Bi2GeO5 (No. 36), (100) biaxial strain, ε = +1.5% by r²SCAN -> total energy per atom referenced to zero strain 2.076 meV/atom, mean biaxial stress (tension positive) 1.451 GPa
gold tin bismuth antimonide (Au3Sn6BiSb2) (No. 12), uniaxially strained by +1.5% along [001] by r²SCAN (remark: without LO-TO splitting) -> highest optical phonon frequency at Γ 123 cm-1
wurtzite MgSe (No. 186) by MS2 -> calculated band gap E_g 3.4 eV [expt.: MgSe (zincblende, F-43m): band gap 4.0 eV]
W2VSi2Ge (No. 65) by HSE06 (remark: doubtful: it includes the strain energy of another functional's geometry) -> formation energy per atom 0.2 eV/atom
zirconium platinum germanide (ZrPtGe) (No. 216) by LDA -> calculated smallest direct gap 1.893 eV
In3GaP3As (No. 8) by PBEsol -> minimum optical phonon frequency ω_min at the Γ point (imaginary modes negative) 47.11 cm-1
VHf2S3Se3 (No. 156) by LDA (VWN) -> D(E) averaged from about 0.2 eV below to about 0.2 eV above E_F 0.251 states/eV per atom, spin polarization near the Fermi level 70.42 %, largest local magnetic moment (spin contribution) 1.139 μB
CsRbGeBr4 (No. 107) by r²SCAN+D3(BJ)-ATM -> hole effective mass m_h* harmonically averaged over directions 0.151 m_e
MgCd3Te3S (No. 8) by PBEsol -> minimum optical phonon frequency ω_min at the Γ point (imaginary modes negative) 39.41 cm-1
intermetallic BaZrPt (No. 129) by PBEsol -> bulk modulus B 58 GPa
intermetallic Mg5PdAl (No. 123), in the unit cell of Mg5PdIn by r²SCAN -> D(E) averaged from about 0.2 eV below to about 0.2 eV above E_F 0.324 states/eV per atom
MgSiO3 (No. 12) by PBEsol -> shear sound speed (polycrystalline) 5.047 km s⁻¹, Debye temperature derived from elastic moduli 773.0 K [expt.: MgSiO3 (enstatite, Pbca): Debye temperature 731 K (298 K, from elastic constants, from room-temperature elastic moduli); MgSiO3 (perovskite, Pnma): transverse speed of sound 6.53 km/s (298 K)]
barium strontium gold phosphide (BaSrAuP) (No. 216) by EV93 -> effective mass of electrons 0.18 m_e
ordered Sn0.125Si0.875 (No. 156), (0001) biaxial strain, ε = +3.6% by GFN1-xTB (tight binding) -> mean atomic volume 24 Å^3/atom
silver mercury indium telluride (Ag3Hg2In3Te8) (No. 81) by SevenNet-l3i5 (machine-learned potential) -> formation energy per atom -0.3 eV/atom
rubidium potassium cadmium telluride (RbKCdTe2) (No. 119) by PBEsol -> Debye temperature derived from elastic moduli 104.0 K
MnAsS4 (C2/m) by rVV10 -> formation energy per atom -0.4 eV/atom
rubidium actinium bismuth sulfide (Rb2AcBiS4) (No. 10), at 2 gigapascals by DD-RSH-CAM -> calculated smallest direct gap 3.385 eV
strontium tin oxide (Sr2SnO4) (No. 11) by PBEsol+D3(BJ) (remark: doubtful: it includes the strain energy of another functional's geometry) -> formation energy per atom -2.4 eV/atom
rubidium silver antimonide (Rb2AgSb) (No. 63) by r²SCAN+D4 (remark: doubtful) -> hole effective mass m_h* harmonically averaged over directions 2.315 m_e
hafnium aluminum silicide (HfAlSi) (No. 153) by HSE06 -> D(E) averaged from about 0.2 eV below to about 0.2 eV above E_F 0.536 states/eV per atom
ordered Si0.5Ge0.5 (No. 164), (0001) biaxial strain, ε = +1.5% by HSE06 -> calculated band gap E_g 0.6 eV [expt.: Si0.5Ge0.5 (alloy, amorphous): optical gap 1.45 eV (film, hydrogenated a-Si,Ge:H, about 50 at.% Ge, glow discharge, Tauc plot)]
scandium copper gallium oxide (ScCu2GaO4) (No. 164), at 8 gigapascals by r²SCAN -> mean atomic volume 11 Å^3/atom
cesium potassium cadmium phosphide (CsKCd2P2) (No. 164) by PBEsol -> minimum optical phonon frequency ω_min at the Γ point (imaginary modes negative) 44.24 cm-1, κ_l,avg (300 K) 1.555 W m⁻¹ K⁻¹, phonon thermal conductivity perpendicular to the c-axis at 300 K 2.023 W m⁻¹ K⁻¹, κ_L along the c axis at 300 K 0.620 W m⁻¹ K⁻¹, κ_l,avg (300 K, no isotope scattering) 1.572 W m⁻¹ K⁻¹